Computed values

Task: estimate the transition-state theory on r2SCAN+rVV10 (no better than guessing on published processes) result for the initial uptake of tricarbonyl(trimethylenemethane)ruthenium after the inhibitor acetylacetone (enol) (100 Pa; a layer with a one-molecule gap in each cell wherever it stays) on bare Pt(111) versus amorphous SiO2 with 4.1 OH per nm² (precursor at 10 Pa) (remark: this method missed its lab check on sticking probabilities; first steps on ideal surfaces, not a film's selectivity; one patch of a glass that a learned potential made; the reference surface relaxed to a lower form; the slab has a lower form; this approach missed its lab check on selectivity; uptake on Pt(111) may be too high).
Answer: log10 of the Pt(111)/SiO₂ uptake rate ratio at 150 °C 7.6